DFT results

- MoW2Te2S2Se2, sheet: PET-MAD-S 1.6+D3(BJ) (machine-learned potential) ΔE_mix vs. isostructural 2D W2MoS4Se2 and 2D W2MoTe4Se2 1.626 meV/atom